Computed values

HSE run on ordered Cs0.5Rb0.5KZnO2 (space group Amm2, No. 38) (remark: doubtful: it includes the strain energy of another functional's geometry) finished: energy of mixing from RbKZnO2 and CsKZnO2 in the I4mm structure = 3.115 meV/atom